According to GGA-PBEsol, trigonal Ga3Al3As5Sb (space group P3m1) (-2% biaxial strain in the (0001) plane) has a strain energy of 9.201 meV atom⁻¹ and an average in-plane stress (tensile positive) of -3.193 GPa.

According to PET-OMAD-S (machine-learned potential), monoclinic LuLa4Sc3Si4 (space group C2/m) (+1% uniaxial strain along [001], other dimensions held) has a strain energy of 0.765 meV atom⁻¹ and a σ (uniaxial, tension positive) of 0.963 GPa.

At the SevenNet-0 (machine-learned potential) level, orthorhombic Ge3Si11 (space group Imm2) (+3% uniaxial strain along [100]) shows a strain energy of 6.270 meV atom⁻¹ and a σ (uniaxial, tension positive) of 3.183 GPa.

According to PET-OMat-S (machine-learned potential), monoclinic In5Al2N7 (space group C2) (-1.6% biaxial strain in the (001) plane) has a strain energy of 5.145 meV atom⁻¹ and an average in-plane stress (tensile positive) of -3.678 GPa.

According to PET-OMat-S (machine-learned potential), TaNb3As2P2 (space group Cm) (+0.75% biaxial strain in the (010) plane) has a strain energy of 1.593 meV atom⁻¹ and an average in-plane stress (tensile positive) of 1.942 GPa.

According to PET-OMAD-S (machine-learned potential), cubic NaBaTiBiO6 (space group F-43m) (-2% uniaxial strain along [001]) has a strain energy of 4.321 meV atom⁻¹ and a σ (uniaxial, tension positive) of -5.415 GPa.

At the CHGNet 0.3.0 (machine-learned potential) level, tetragonal ordered Ba0.5Ca0.5TiO3 (space group P4/mmm) (+5.4% shear strain between [110] and [001]) shows a strain energy of 7.637 meV atom⁻¹ and a shearing stress (τ) of 3.804 GPa.

At the SevenNet-0 (machine-learned potential) level, rhombohedral ordered InGa0.5Al0.5O3 (space group R3) (-4.5% biaxial strain in the (0001) plane, other dimensions held) shows a strain energy of 69.13 meV atom⁻¹ and an average in-plane stress (tensile positive) of -24.64 GPa.

At the PBE+D3(BJ) level, trigonal MoSeTe (space group P-3m1) (-3.6% biaxial strain in the (0001) plane, other dimensions held) shows a strain energy of 37.97 meV atom⁻¹ and an average in-plane stress (tensile positive) of -8.227 GPa.

At the Stillinger-Weber (force field) level, a nanosheet of ordered W0.5Mo0.5Se2 (+1% biaxial strain in its plane) shows a strain energy of 2.782 meV atom⁻¹ and an avg. in-plane σ_2D (tension > 0) of 1.392 N/m.

According to MACE-MPA-0 (machine-learned potential), monoclinic ordered Sn0.5Si0.5O2 (space group C2) (+1% biaxial strain in the (010) plane) has a strain energy of 0.453 meV atom⁻¹ and an average in-plane stress (tensile positive) of 0.394 GPa.

According to CHGNet 0.3.0+D3(BJ) (machine-learned potential), trigonal MgZn5O6 (space group P3m1) (+2% biaxial strain in the (0001) plane) has a strain energy of 4.961 meV atom⁻¹ and an average in-plane stress (tensile positive) of 3.132 GPa.

At the SevenNet-0 (machine-learned potential) level, cubic double perovskite Ba2BiSbO6 (+1% uniaxial strain along [111]) shows a strain energy of 0.598 meV atom⁻¹ and a σ (uniaxial, tension positive) of 1.168 GPa.

At the GGA-PBEsol level, trigonal ordered Mg0.25Zn0.75O (space group P3m1) (-2.4% biaxial strain in the (11-20) plane) shows a strain energy of 7.067 meV atom⁻¹ and an average in-plane stress (tensile positive) of -3.818 GPa.

At the PET-MAD-S 1.6 (machine-learned potential) level, hexagonal Ru7B3 (space group P6_3mc) (+1% biaxial strain in the (10-10) plane) shows a strain energy of 2.764 meV atom⁻¹ and an average in-plane stress (tensile positive) of 3.900 GPa.

According to EAM (force field), cubic TaW3 (space group Pm-3n) (-2% biaxial strain in the (110) plane) has a strain energy of 20.15 meV atom⁻¹ and an average in-plane stress (tensile positive) of -9.795 GPa.

According to MACE-MPA-0 (machine-learned potential), trigonal TiSiC2 (space group P3m1) (-1% biaxial strain in the (0001) plane) has a strain energy of 2.838 meV atom⁻¹ and an average in-plane stress (tensile positive) of -3.897 GPa.

According to MACE-MPA-0 (machine-learned potential), tetragonal Fe7CoPdNi5 (space group P4mm) (-0.5% biaxial strain in the (001) plane) has a strain energy of 0.383 meV atom⁻¹ and an average in-plane stress (tensile positive) of -1.069 GPa.

At the GGA-PBE level, ZrCoBi (space group F-43m) (-1.5% uniaxial strain along [001]) shows a strain energy of 3.159 meV atom⁻¹ and a σ (uniaxial, tension positive) of -3.329 GPa.

According to vdW-DF-C09, trigonal Hf2ZrSSe5 (space group P3m1) (-1.6% biaxial strain in the (0001) plane) has a strain energy of 5.820 meV atom⁻¹ and an average in-plane stress (tensile positive) of -2.509 GPa.

According to PET-OMAD-S (machine-learned potential), HfO2 (space group P42/nmc) (+1.5% biaxial strain in the (001) plane) has a strain energy of 8.418 meV atom⁻¹ and an average in-plane stress (tensile positive) of 8.155 GPa.

According to GGA-PBE, rhombohedral ordered In1.5Ga0.5O3 (space group R3) (+3% biaxial strain in the (0001) plane, other dimensions held) (remark: doubtful) has a strain energy of 25.73 meV atom⁻¹.

According to SevenNet-l3i5 (machine-learned potential), In2GaSb3 (space group P3m1) (-1% uniaxial strain along [0001]) has a strain energy of 0.456 meV atom⁻¹ and a σ (uniaxial, tension positive) of -0.416 GPa.

According to PET-OMAD-S (machine-learned potential), monoclinic PtNiGeSi (space group P2_1/m) (-2.25% biaxial strain in the (100) plane) has a strain energy of 8.759 meV atom⁻¹ and an average in-plane stress (tensile positive) of -4.430 GPa.

According to PET-OMAD-S (machine-learned potential), monoclinic CoNiSi4 (space group C2/m) (-3% biaxial strain in the (010) plane) has a strain energy of 24.26 meV atom⁻¹ and an average in-plane stress (tensile positive) of -10.69 GPa.

According to PET-OMAD-S (machine-learned potential), zinc-blende BP (space group F-43m) (-4.5% biaxial strain in the (111) plane) has a strain energy of 64.45 meV atom⁻¹ and an average in-plane stress (tensile positive) of -21.38 GPa.

At the GGA-PBEsol level, a nanosheet of W2MoS6 (+1.6% uniaxial strain in its plane, at right angles to a shortest lattice vector) shows a strain energy of 2.927 meV atom⁻¹ and a uniaxial stress (tension positive) of 2.189 N/m.

According to PET-OMat-S (machine-learned potential), tetragonal ordered Ta0.5Nb0.5Ru3 (space group P4/mmm) (-0.75% uniaxial strain along [100]) has a strain energy of 0.533 meV atom⁻¹ and a σ (uniaxial, tension positive) of -1.514 GPa.

According to PET-OMAD-S (machine-learned potential), monoclinic Au5Ag (space group P2/m) (+2.4% biaxial strain in the (001) plane, other dimensions held) has a strain energy of 18.29 meV atom⁻¹ and an average in-plane stress (tensile positive) of 6.779 GPa.

At the PET-OMat-S (machine-learned potential) level, a nanosheet of Hf2TiSe6 (+1% uniaxial strain in its plane, at right angles to a shortest lattice vector) shows a strain energy of 0.721 meV atom⁻¹ and a uniaxial stress (tension positive) of 0.588 N/m.

According to GGA-PBEsol, hexagonal CeYCo6B4 (space group P6/mmm) (+3% biaxial strain in the (0001) plane) (remark: doubtful) has a strain energy of 19.48 meV atom⁻¹.

According to PET-OMAD-S (machine-learned potential), orthorhombic SrPbSiGeO6 (space group Pmmm) (-1.5% biaxial strain in the (001) plane) has a strain energy of 6.843 meV atom⁻¹ and an average in-plane stress (tensile positive) of -7.160 GPa.